Relaxed structures from a DFT study of the gas-phase insertion MoHCp(CO)3 + SiH2 → Mo(SiH3)Cp(CO)3

They can include metastable forms and fragments. Learned potentials proposed many of the starting structures.

The reactants' complex (8 C, 8 H, 1 Mo, 3 O and 1 Si atoms, singlet), relaxed in ωB97X-D3(BJ):
21
pbc="F F F"
Mo -0.321 -0.143 -0.359
C 0.414 -0.68 1.785
H 1.118 -1.495 1.952
C 0.77 0.68 1.562
H 1.786 1.07 1.523
C -0.419 1.432 1.369
H -0.473 2.504 1.184
C -1.524 0.537 1.472
H -2.576 0.812 1.405
C -1.007 -0.774 1.737
H -1.597 -1.674 1.907
C 0.293 -1.871 -1.187
O 0.617 -2.873 -1.624
C -0.625 1.23 -1.777
O -0.79 2.049 -2.556
C -2.013 -0.818 -1.168
O -2.993 -1.201 -1.617
H 1.06 0.332 -1.351
Si 2.712 -0.148 -0.892
H 2.854 1.37 -0.964
H 2.711 -0.339 -2.402

The reactants' complex (8 C, 8 H, 1 Mo, 3 O and 1 Si atoms, singlet), relaxed in ωB97X-D3(BJ):
21
pbc="F F F"
Mo -0.207 -0.374 -0.12
C -1.022 0.28 1.9
H -2.018 0.007 2.246
C 0.184 -0.464 2.119
H 0.269 -1.405 2.661
C 1.264 0.28 1.559
H 2.316 -0.005 1.565
C 0.731 1.475 1.002
H 1.301 2.246 0.484
C -0.676 1.478 1.205
H -1.362 2.266 0.896
C 1.105 -1.711 -0.87
O 1.878 -2.48 -1.204
C -1.737 0.032 -1.371
O -2.654 0.295 -1.995
C -1.259 -2.071 -0.06
O -1.862 -3.043 -0.021
H 0.656 0.662 -1.299
Si 0.675 0.27 -2.992
H 2.149 0.524 -2.7
H 0.269 1.738 -3.005
